Relaxed structures from a DFT study of the In vacancy at the P core of the Lomer edge dislocation in InP (F-43m)

They can include metastable forms and reference structures, such as a clean host or a free molecule. Learned potentials proposed many of the starting structures, and made any amorphous part.

The defect in the dipole's cell (In279P280, charge +3), relaxed in r2SCAN:
559
Lattice="20.6708 -20.9767 -2.0937 20.6722 20.9767 2.0832 0 0 16.707" pbc="T T T"
In 13.031 -12.573 -0.061
P 15.139 -11.21 -0.058
In 20.634 -18.75 -0.006
P 22.81 -17.255 -0.005
P 18.628 -17.212 -0.002
In 21.242 -12.778 -0.008
In 25.386 -12.799 -0.004
In 17.189 -12.661 -0.01
P 23.329 -11.266 -0.004
P 27.544 -11.341 0
P 19.255 -11.209 -0.012
P 11.022 -11.097 -0.04
In 8.947 -6.913 -0.022
In 13.097 -6.913 -0.024
In 17.181 -6.847 -0.015
In 21.205 -6.742 -0.006
In 25.362 -6.725 0.002
In 29.586 -6.638 0.009
In 33.802 -6.638 0.008
P 11.022 -5.539 -0.021
P 6.933 -5.431 -0.018
P 15.111 -5.431 -0.019
P 19.117 -5.243 -0.01
P 23.236 -5.221 -0.001
P 27.42 -5.16 0.009
P 35.968 -5.16 0.008
P 31.694 -5.041 0.015
In 9.653 -1.21 -0.019
In 12.392 -1.21 -0.019
In 1.556 -0.761 0
In 5.712 -0.83 -0.008
In 16.332 -0.83 -0.01
In 20.488 -0.761 -0.004
In 24.697 -0.722 0.006
In 38.691 -0.722 0.002
In 28.995 -0.552 0.052
In 34.393 -0.551 0.051
P 30.577 1.55 0.182
P 32.811 1.55 0.182
In 15.179 -9.772 2.027
P 8.921 -8.343 2.046
P 13.123 -8.343 2.045
In 29.686 8.403 2.024
P 27.577 9.767 2.027
P 20.221 -20.203 2.086
In 18.991 -15.755 2.083
In 23.111 -15.777 2.079
P 21.092 -14.251 2.082
P 25.272 -14.309 2.085
P 17.118 -14.079 2.086
In 19.285 -9.761 2.076
In 23.359 -9.758 2.083
In 27.546 -9.786 2.088
In 11.022 -9.7 2.053
P 17.224 -8.305 2.052
P 21.301 -8.224 2.08
P 25.446 -8.249 2.088
P 29.62 -8.195 2.094
In 11.022 -4.125 2.059
In 7.051 -4.005 2.063
In 14.993 -4.005 2.061
In 18.907 -3.771 2.074
In 23.024 -3.734 2.085
In 27.273 -3.644 2.093
In 36.115 -3.644 2.091
In 31.694 -3.491 2.104
P 9.072 -2.579 2.063
P 12.972 -2.579 2.063
P 5.245 -2.275 2.074
P 16.799 -2.274 2.071
P 20.883 -2.221 2.08
P 25.052 -2.196 2.089
P 38.335 -2.196 2.085
P 29.373 -2.084 2.1
P 34.015 -2.084 2.099
In 8.494 2.039 2.067
In 13.55 2.039 2.065
In 4.177 2.2 2.08
In 17.868 2.2 2.076
In 22.082 2.226 2.082
In 26.24 2.273 2.091
In 37.148 2.274 2.087
P 11.022 3.224 2.082
P 6.438 3.623 2.085
P 15.607 3.622 2.083
P 19.906 3.722 2.084
P 24.089 3.764 2.086
P 27.971 4.116 2.097
P 35.418 4.117 2.096
In 8.94 8.028 2.088
In 13.105 8.028 2.087
In 17.33 8.178 2.087
In 21.475 8.199 2.08
In 25.527 8.316 2.076
P 11.023 9.617 2.095
P 15.172 9.636 2.092
P 19.388 9.71 2.086
P 23.462 9.767 2.075
In 25.536 14.129 2.071
In 21.512 14.234 2.083
In 17.355 14.251 2.093
P 23.6 15.734 2.078
P 19.48 15.755 2.088
In 30.195 3.015 2.315
In 33.193 3.015 2.316
In 31.695 5.365 3.911
In 13.06 -12.573 4.063
P 15.164 -11.193 4.104
P 11.022 -11.129 4.119
In 8.941 -6.947 4.135
In 13.104 -6.947 4.134
In 17.182 -6.867 4.137
P 11.022 -5.574 4.122
P 6.937 -5.447 4.138
P 15.108 -5.447 4.136
In 9.657 -1.159 4.092
In 12.388 -1.16 4.092
P 29.73 6.943 4.061
P 33.659 6.944 4.06
In 27.537 11.204 4.112
P 25.493 12.672 4.138
In 20.707 -18.762 4.173
P 22.86 -17.25 4.171
P 18.73 -17.212 4.176
In 21.257 -12.772 4.17
In 25.395 -12.795 4.172
In 17.208 -12.652 4.174
P 23.341 -11.259 4.173
P 27.55 -11.336 4.177
P 19.272 -11.2 4.169
In 21.204 -6.744 4.167
In 25.362 -6.727 4.176
In 29.584 -6.639 4.183
In 33.804 -6.639 4.183
P 19.11 -5.25 4.154
P 23.234 -5.222 4.171
P 27.417 -5.159 4.182
P 35.97 -5.16 4.18
P 31.694 -5.045 4.189
In 1.556 -0.763 4.169
In 5.7 -0.834 4.153
In 16.344 -0.834 4.15
In 20.488 -0.763 4.165
In 24.695 -0.723 4.172
In 38.693 -0.723 4.169
In 28.96 -0.643 4.196
In 34.429 -0.644 4.195
P 7.916 0.635 4.159
P 14.129 0.635 4.158
P 3.74 0.749 4.172
P 18.304 0.749 4.168
P 22.495 0.773 4.174
P 26.716 0.836 4.187
P 36.672 0.836 4.183
In 11.023 4.84 4.157
In 6.652 5.118 4.173
In 15.393 5.118 4.17
In 19.605 5.2 4.168
In 23.725 5.221 4.171
In 27.683 5.516 4.186
In 35.706 5.516 4.184
P 8.916 6.459 4.177
P 13.129 6.459 4.176
P 17.444 6.667 4.176
P 21.624 6.725 4.17
P 25.599 6.898 4.172
In 11.023 11.184 4.183
In 15.17 11.19 4.18
In 19.358 11.218 4.173
In 23.431 11.216 4.162
P 17.271 12.727 4.179
P 13.097 12.782 4.187
P 21.415 12.752 4.168
In 19.692 17.243 4.174
In 23.81 17.205 4.161
P 21.834 18.755 4.168
P 30.586 1.362 4.283
P 32.802 1.362 4.284
P 9.115 -2.643 6.142
P 12.929 -2.644 6.142
In 29.656 8.403 6.147
In 15.201 -9.758 6.187
In 11.022 -9.726 6.211
P 8.922 -8.357 6.216
P 13.122 -8.357 6.215
P 17.24 -8.288 6.227
In 11.022 -4.251 6.243
In 7.023 -4.045 6.224
In 15.021 -4.045 6.222
In 18.903 -3.789 6.246
P 5.255 -2.278 6.246
P 16.79 -2.277 6.243
In 8.531 2.04 6.22
In 13.514 2.04 6.218
In 4.216 2.201 6.249
In 17.829 2.201 6.245
P 27.552 9.783 6.189
In 25.535 14.11 6.223
P 23.606 15.727 6.242
P 20.232 -20.207 6.262
In 23.13 -15.775 6.259
In 19.014 -15.743 6.26
P 25.285 -14.304 6.261
P 21.114 -14.244 6.26
P 17.123 -14.086 6.259
In 19.297 -9.754 6.255
In 23.367 -9.753 6.261
In 27.55 -9.783 6.267
P 21.31 -8.217 6.258
P 25.451 -8.243 6.268
P 29.621 -8.19 6.274
In 23.02 -3.737 6.259
In 27.263 -3.656 6.277
In 36.125 -3.657 6.276
In 31.694 -3.502 6.283
P 20.872 -2.228 6.252
P 25.046 -2.198 6.262
P 38.341 -2.198 6.258
P 29.364 -2.106 6.287
P 34.024 -2.107 6.286
In 22.009 2.215 6.262
In 26.102 2.251 6.274
In 37.287 2.251 6.271
P 11.022 3.238 6.253
P 6.473 3.617 6.266
P 15.572 3.617 6.264
P 19.856 3.726 6.26
P 23.985 3.764 6.264
P 27.816 4.062 6.264
P 35.572 4.062 6.263
P 31.694 4.437 6.253
In 8.945 8.031 6.265
In 13.101 8.031 6.264
In 17.322 8.182 6.262
In 21.46 8.204 6.258
In 25.508 8.324 6.259
P 11.023 9.623 6.272
P 15.166 9.64 6.269
P 19.376 9.717 6.263
P 23.444 9.776 6.255
In 17.355 14.25 6.267
In 21.512 14.232 6.255
P 19.482 15.755 6.261
In 29.916 2.731 6.37
In 33.472 2.731 6.371
P 22.864 -17.25 8.348
P 18.737 -17.209 8.347
In 21.269 -12.767 8.348
In 17.218 -12.649 8.34
In 13.139 -12.445 8.28
P 19.285 -11.198 8.344
P 11.022 -11.106 8.31
P 15.237 -11.105 8.315
In 8.916 -6.973 8.312
In 13.128 -6.973 8.311
In 17.176 -6.871 8.326
In 21.204 -6.744 8.348
P 11.022 -5.623 8.324
P 6.941 -5.436 8.327
P 15.103 -5.436 8.326
P 19.105 -5.252 8.339
In 9.084 -1.528 8.333
In 12.96 -1.528 8.332
In 1.552 -0.778 8.35
In 5.635 -0.839 8.343
In 16.41 -0.839 8.341
In 20.492 -0.779 8.345
P 7.945 0.658 8.345
P 14.099 0.658 8.343
P 3.725 0.772 8.349
P 18.32 0.772 8.345
P 22.484 0.77 8.35
In 15.383 5.123 8.349
In 19.587 5.202 8.348
In 23.702 5.233 8.348
In 27.685 5.496 8.342
In 35.704 5.496 8.341
In 31.694 5.805 8.343
P 21.602 6.732 8.349
P 25.593 6.89 8.345
P 29.592 7.109 8.298
P 33.796 7.11 8.298
In 23.42 11.223 8.342
In 27.515 11.219 8.272
P 25.477 12.689 8.312
P 21.406 12.759 8.346
In 19.696 17.239 8.349
In 23.814 17.188 8.334
P 21.845 18.749 8.34
In 20.712 -18.763 8.35
In 25.401 -12.792 8.351
P 23.35 -11.254 8.351
P 27.554 -11.333 8.356
In 25.361 -6.726 8.361
In 29.584 -6.637 8.367
In 33.804 -6.637 8.366
P 23.233 -5.22 8.352
P 27.416 -5.157 8.374
P 35.971 -5.158 8.372
P 31.694 -5.043 8.377
In 24.687 -0.736 8.354
In 28.962 -0.654 8.383
In 34.426 -0.654 8.382
In 38.701 -0.736 8.351
P 26.699 0.829 8.36
P 36.689 0.829 8.357
In 11.022 4.839 8.351
In 6.663 5.123 8.351
P 8.922 6.463 8.356
P 13.123 6.463 8.355
P 17.431 6.672 8.352
In 11.023 11.188 8.362
In 15.167 11.194 8.359
In 19.35 11.223 8.351
P 17.266 12.733 8.359
P 13.096 12.787 8.367
P 30.578 1.363 8.455
P 32.81 1.363 8.455
P 20.231 -20.205 10.438
In 23.125 -15.775 10.437
In 19.011 -15.743 10.432
P 25.282 -14.306 10.436
P 21.11 -14.244 10.435
P 17.127 -14.077 10.431
In 19.293 -9.758 10.435
In 23.365 -9.755 10.444
In 27.549 -9.783 10.448
In 11.022 -9.679 10.379
In 15.206 -9.744 10.433
P 8.911 -8.336 10.419
P 13.132 -8.336 10.418
P 17.246 -8.279 10.43
P 21.307 -8.22 10.439
In 11.022 -4.252 10.408
In 7.025 -4.049 10.436
In 15.019 -4.048 10.435
In 18.902 -3.788 10.431
In 23.019 -3.739 10.442
P 5.257 -2.28 10.438
P 16.787 -2.28 10.435
P 20.871 -2.229 10.438
P 25.044 -2.199 10.448
P 38.343 -2.199 10.444
In 17.826 2.2 10.447
In 22.004 2.214 10.438
In 26.093 2.251 10.44
In 37.296 2.251 10.437
P 11.022 3.237 10.446
P 6.476 3.617 10.434
P 15.569 3.616 10.432
P 19.852 3.726 10.437
P 23.979 3.767 10.434
P 27.801 4.072 10.437
P 35.587 4.072 10.435
In 8.947 8.033 10.448
In 13.099 8.033 10.447
In 17.315 8.184 10.441
In 21.447 8.21 10.436
In 25.498 8.327 10.425
In 29.578 8.532 10.364
P 15.162 9.643 10.448
P 19.366 9.722 10.442
P 23.432 9.778 10.431
P 27.479 9.871 10.4
In 25.541 14.106 10.412
In 21.512 14.232 10.437
P 23.611 15.724 10.426
P 19.484 15.757 10.441
P 25.45 -8.243 10.452
P 29.621 -8.19 10.456
In 27.268 -3.646 10.468
In 36.12 -3.646 10.466
In 31.694 -3.493 10.47
P 9.115 -2.645 10.522
P 12.929 -2.645 10.521
P 29.369 -2.086 10.491
P 34.019 -2.087 10.489
In 8.532 2.038 10.473
In 13.513 2.038 10.471
In 4.219 2.2 10.451
In 29.909 2.769 10.518
In 33.479 2.769 10.518
P 31.694 4.473 10.463
P 11.023 9.626 10.451
In 17.356 14.25 10.452
In 20.695 -18.757 12.526
P 22.848 -17.251 12.523
P 18.715 -17.206 12.521
In 21.247 -12.775 12.529
In 25.389 -12.798 12.529
In 17.195 -12.659 12.524
In 13.066 -12.473 12.473
P 23.333 -11.264 12.529
P 27.546 -11.339 12.533
P 15.185 -11.152 12.534
P 19.261 -11.206 12.526
P 11.022 -11.05 12.484
In 8.94 -6.939 12.512
In 13.104 -6.938 12.51
In 17.188 -6.856 12.519
In 21.207 -6.743 12.528
In 25.366 -6.72 12.542
In 29.586 -6.634 12.546
In 33.802 -6.634 12.545
P 11.022 -5.568 12.534
P 6.934 -5.442 12.527
P 15.11 -5.442 12.526
P 19.116 -5.242 12.526
P 23.236 -5.22 12.533
In 1.562 -0.768 12.531
In 5.704 -0.84 12.534
In 16.34 -0.839 12.532
In 20.482 -0.768 12.527
In 24.688 -0.729 12.535
In 38.7 -0.729 12.531
P 7.919 0.632 12.532
P 14.126 0.632 12.53
P 3.746 0.747 12.528
P 18.298 0.747 12.524
P 22.485 0.771 12.526
P 26.699 0.843 12.534
P 36.689 0.843 12.531
In 11.023 4.84 12.544
In 6.658 5.118 12.529
In 15.387 5.118 12.527
In 19.592 5.202 12.526
In 23.706 5.233 12.519
In 27.681 5.513 12.507
In 35.707 5.514 12.506
In 31.694 5.895 12.502
P 8.919 6.461 12.533
P 13.126 6.46 12.533
P 17.434 6.67 12.527
P 21.606 6.733 12.524
P 25.589 6.899 12.516
P 29.57 7.147 12.461
P 33.818 7.148 12.46
In 11.023 11.188 12.543
In 15.168 11.193 12.54
In 19.352 11.222 12.534
In 23.423 11.218 12.522
In 27.511 11.232 12.518
P 17.267 12.733 12.543
P 25.471 12.698 12.516
P 13.096 12.787 12.548
P 21.409 12.756 12.528
In 19.698 17.238 12.532
In 23.814 17.188 12.518
P 21.845 18.748 12.526
P 35.965 -5.15 12.557
P 27.422 -5.15 12.559
P 31.694 -5.036 12.56
In 9.657 -1.165 12.576
In 12.388 -1.165 12.576
In 28.979 -0.6 12.575
In 34.409 -0.599 12.573
P 30.577 1.463 12.659
P 32.812 1.463 12.659
P 20.218 -20.203 14.613
In 23.08 -15.776 14.615
In 18.922 -15.746 14.617
P 21.046 -14.256 14.614
P 25.249 -14.31 14.615
P 17.01 -14.089 14.612
In 19.29 -9.757 14.611
In 23.362 -9.759 14.617
In 27.547 -9.787 14.622
In 11.022 -9.678 14.592
In 15.198 -9.731 14.609
P 8.918 -8.327 14.604
P 13.126 -8.327 14.603
P 17.244 -8.28 14.609
P 21.306 -8.223 14.615
P 25.447 -8.249 14.623
P 29.62 -8.195 14.628
In 11.022 -4.127 14.605
In 7.05 -4.007 14.608
In 14.994 -4.006 14.607
In 18.907 -3.772 14.613
In 23.026 -3.732 14.62
In 27.283 -3.623 14.646
In 36.105 -3.623 14.644
In 31.694 -3.474 14.647
P 9.072 -2.581 14.607
P 12.972 -2.581 14.607
P 5.245 -2.275 14.616
P 16.799 -2.275 14.613
P 20.883 -2.221 14.616
P 25.053 -2.191 14.626
P 38.335 -2.191 14.623
In 8.503 2.037 14.625
In 13.542 2.037 14.623
In 4.203 2.196 14.619
In 17.842 2.196 14.615
In 22.021 2.219 14.614
In 26.112 2.26 14.615
In 37.277 2.261 14.612
P 11.022 3.225 14.617
P 6.453 3.623 14.616
P 15.592 3.623 14.614
P 19.868 3.725 14.612
P 24.001 3.77 14.609
P 27.812 4.098 14.607
P 35.577 4.098 14.606
In 8.941 8.029 14.626
In 13.104 8.029 14.625
In 17.327 8.178 14.62
In 21.47 8.201 14.617
In 25.521 8.318 14.609
In 29.65 8.503 14.557
P 11.023 9.619 14.628
P 15.17 9.637 14.625
P 19.383 9.712 14.62
P 23.455 9.771 14.612
P 27.531 9.824 14.619
In 25.528 14.121 14.605
In 21.51 14.234 14.616
In 17.351 14.256 14.633
P 23.6 15.734 14.613
P 19.48 15.757 14.623
P 29.384 -2.048 14.673
P 34.004 -2.048 14.672
P 31.694 4.662 14.725
In 29.934 2.842 14.752
In 33.454 2.842 14.752
P 29.904 6.982 16.596
P 33.484 6.982 16.596
P 7.933 0.623 16.698
P 14.111 0.623 16.697
P 3.741 0.746 16.702
P 18.303 0.746 16.698
P 22.498 0.773 16.701
P 26.713 0.848 16.704
P 36.676 0.849 16.701
In 11.023 4.83 16.706
In 6.637 5.122 16.706
In 15.408 5.122 16.704
In 19.636 5.2 16.705
In 23.794 5.23 16.705
In 27.818 5.51 16.697
In 35.571 5.511 16.695
P 31.694 5.669 16.665
P 8.911 6.455 16.709
P 13.134 6.454 16.708
P 17.466 6.666 16.706
P 21.67 6.72 16.703
P 25.706 6.888 16.698
In 11.023 11.183 16.717
In 15.17 11.19 16.713
In 19.355 11.217 16.707
In 23.426 11.219 16.698
In 27.518 11.246 16.694
P 17.27 12.727 16.714
P 25.472 12.696 16.695
P 13.096 12.781 16.721
P 21.41 12.754 16.703
In 19.691 17.245 16.71
In 23.81 17.205 16.7
P 21.834 18.756 16.704
